Calculated properties

r2SCAN-L gives SnAgY (P6₃mc) an electronic density of states near the Fermi level (within about 0.2 eV) of 0.163 states/eV per atom.
DFT (PBEsol) predicts that an Al₂GaN₃(100) slab (I-4m2) (4.7 Å film) has an IP of 5.3 eV.
hybrid DFT (HSE06) gives Ru on the Ta site (Ru_Ta) in Ta₂HfK₃O₉ (P-3m1) (1 in 6) an electronic density of states near the Fermi level (within about 0.4 eV) of 0.020 states/eV per atom.
hybrid DFT (HSE06) gives N on the O site (N_O) (4-fold site) in ThLi₂Rb₂O₄ (C2/m) (1 in 16) a calculated HOMO-LUMO gap of 2.604 eV, a total spin moment per cell of 1 μ_B and a largest atomic spin magnetic moment of 0.704 μ_B.
hybrid DFT (HSE06) gives the neutral Ir vacancy (V_Ir) (site 1 of 3) in AlIr₄Sr₂Ge₃ (P-4m2) (30-atom cell) an electronic density of states near the Fermi level (within about 0.4 eV) of 0.391 states/eV per atom.
hybrid DFT (HSE06) gives a Zn₃NiZr₂(10-10) slab (P6₃/mmc) (4.4 Å film) an electron work function of 3.4 eV.
hybrid DFT (HSE06) gives a Ru₃Ta(0001) slab (P6₃/mmc) (8.7 Å film) an electron work function of 4.5 eV.
DFT (r2SCAN) predicts that GaIr₄La₂As₃ (P-4m2) has a unit cell dimension a of 4.244 angstrom and a lattice constant c of 10.31 angstrom.
HISS gives a Zn₃NiY(010) slab (P2₁/m) (8.0 Å film) (remark: doubtful: it includes the strain energy of another functional's geometry) a surface energy γ of 1.3 J/m2.
DFT (r2SCAN) gives S on the O site (S_O) in Cu₂BaO₄ (I4₁/a) (1 in 16) a unit cell dimension a of 6.360 angstrom, a lattice constant c of 9.582 angstrom, a doped-site bond distance d_avg, averaged over the 2 nearest neighbours of 2.126 angstrom and an atomic volume change ΔΩ/Ω0 of 3.801 %.
optB88-vdW gives ZnIrLaCa (C2) an electronic density of states near the Fermi level (within about 0.4 eV) of 0.661 states/eV per atom.
hybrid DFT (HSE06) gives the (11-20) face of MgSnO₃ (magnesium metastannate) (R3c) (10.5 Å film) a calculated band gap of 2.8 eV. In experiments on MgSnO3 (phase not stated), the optical gap is 3.38 eV (film, direct allowed, spray-deposited from 1:1 Mg:Sn solution, annealed at 500 C, Tauc plot).
hybrid DFT (HSE06) gives the (010) face of ScO₂ (scandium dioxide) (C2/m) (10.1 Å film) a surface energy γ of 1.5 J/m2.
DFT (r2SCAN) predicts that a (110) film of NiK₂O₂ (about 11 Å thick, with Co for the outermost Ni) has an electron affinity χ of 2.8 eV.
DFT (r2SCAN) gives a neutral Ti vacancy in Ti3TaN (Pm-3m) (40-atom cell) an electronic density of states near the Fermi level (within about 0.4 eV) of 0.708 states/eV per atom.
DFT (r2SCAN) predicts that the (110) surface of MgLaNiAl (Cmc21) (11.9 Å film) has an electron work function of 4.1 eV.